Simulation summary

Q: What does HSE06 give for Na2BeGeSe3S (space group No. 1) ((001)-plane biaxial strain: +1.5%)?
A: The calculated band gap E_g is 3.18 eV.